crystal & symmetry & system & functional & remark & result \\
\hline
Ca$_2$MgCu$_2$ & No. 164 & neutral hydrogen at an interstitial site, supercell size: 30 atoms & r2SCAN & - & displacement d$_{max}$ of the most displaced host atom 0.150 Å \\
α-ferrous sulfate & No. 63 & neutral iron antisite on the sulfur site, supercell size: 36 atoms & HSE06 & doubtful: the result may owe much to the strain of another method's geometry & computed maximum gap around the Fermi energy 0.831 eV; computed E$_{LUMO}$ − E$_{HOMO}$ 0.387 eV \\
Sc$_3$Cu & No. 71 & - & r2SCAN & - & DOS within ~0.4 eV of E$_F$ 1.079 states/eV per atom \\
(110) Ca$_5$Ga surface & No. 123 & 10.6 Å slab & PBEsol & - & average nearest-neighbor distance 3.408 Å; vertical distance between the film's topmost and bottommost nuclei 8.171 Å; shortest interatomic distance d$_{min}$ 3.054 Å \\
LaCu$_3$S$_3$ & No. 148 & nitrogen at the sulfur position, 1 in every 12 substituted & MACE-MPA-0 (machine-learned potential) & - & ΔE$_{sub}$ 1.99 eV \\
dicobalt nitride (Co$_2$N) & - & (100)-oriented film, slab thickness of about 8 Å & HSE06 & - & work function 4.62 eV \\
(010) CaAu$_2$Zn$_5$ surface & No. 71 & 11.1 Å slab & r2SCAN & - & average nearest-neighbor distance 2.641 Å; vertical distance between the film's topmost and bottommost nuclei 10.08 Å; shortest interatomic distance d$_{min}$ 2.526 Å \\
Ta$_3$Nb$_8$ & No. 12 & neutral niobium-site vacancy (next to 7 Nb and 1 Ta), tantalum-rich, 33 atoms/cell & rev-vdW-DF2 & doubtful: it includes the strain energy of another functional's geometry & formation energy E$_f$ 3.01 eV \\